1. β-Ga2O3 [C2/m], Sc-on-Ga substitution (ScGa), Ga_oct site, q = 0: HSE06 on-site IFC of Sc (softest axis) 14.7 eV/Å², on-site IFC of Sc (intermediate axis) 19.7 eV/Å², largest eigenvalue of the on-site force-constant matrix of Sc 21.4 eV/Å²
2. zinc-blende InAs, Sc-on-In substitution (ScIn), neutral charge state: PBEsol (remark: the host's gap nearly or wholly closes in this functional) isotropic on-site force constant of Sc 8.4 eV/Å²
3. 3C-SiC [F-43m], Sc on C's site, charge +1, Sc relaxed off the site, like an interstitial beside a vacancy: r2SCAN on-site IFC of Sc (softest axis) 23.8 eV/Å², on-site IFC of Sc (intermediate axis) 31.8 eV/Å², largest eigenvalue of the on-site force-constant matrix of Sc 31.8 eV/Å²